Simulation summary

hydroxylated wz-ZnO(0001) (5.6 μ-OH nm⁻²), Si atom (bonded to 3 H and Si, and to O of the surface) of intact adsorbed Si2H6, adsorbed at a surface density of 0.92 × 10¹⁴ per cm² by r²SCAN+rVV10 (remark: the slab has an unscreened polarization field; at best metastable, as a reacted form is lower; a bond of the surface opens) -> minimum Si–H bond length 1.49 angstrom, largest bond length d(Si–H) 1.64 angstrom, d(Si–Si) 2.46 angstrom, bond length between adsorbate Si and surface O 1.69 angstrom, height z (z = 0 at the top heavy atom of the adsorbate-free surface) 1.2 angstrom